DFT results

Task: estimate the r²SCAN+rVV10 result for the reaction AlH3(NMe3) → AlH2(NMe3)* + H* (AlH3(NMe3) = trihydrido(trimethylamine)aluminium) on bare Ru(0001) surface (in-plane cell area 1.01 nm²) (remark: this method missed its lab check on barriers).
Answer: transition-state energy relative to the adsorbed state 0.11 eV and ΔE‡ relative to the separated reactants -4.58 eV

Q: What does r²SCAN+rVV10 give for the reaction HfI4 → HfI3* + I* on bare Co(0001) surface (in-plane cell area 0.84 nm²) (remark: this method missed its lab check on barriers)?
A: The transition-state energy relative to the adsorbed state is 0.36 eV and the ΔE‡ relative to the separated reactants is -3.99 eV.

Q: What does HSE06-D3(BJ)//r²SCAN+rVV10 give for the reaction Mo(NMe2)3* + H2 → MoH(NMe2)2* + HNMe2 on amorphous SiO2 slab with a surface OH density of 4.1 nm⁻² after a single ligand exchange between Mo(NMe2)4 and O-H* giving O-Mo(NMe2)3* and Me2NH (in-plane cell area 1.45 nm²) (remark: not checked against measurements; a structure isn't fully relaxed; one patch of a glass that a learned potential made; the adsorbed molecule has a nearly broken bond; the slab has a lower form)?
A: The transition-state energy relative to the adsorbed state is 0.81 eV.

Task: estimate the ωB97M-V//r²SCAN+rVV10 result for the reaction CH3S* + H* → MeSH at a full inhibitor layer of methanethiol (bound by MeSH + OH* → CH3S* + H2O; 3.3 per nm²) on a-HfO2 with a surface OH coverage of 6.7 per nm² (in-plane cell area 1.19 nm²) (remark: r2SCAN+rVV10 missed its lab check on layers' densities and losses; an unconfirmed saddle; one patch of a glass that a learned potential made).
Answer: energy barrier 0.92 eV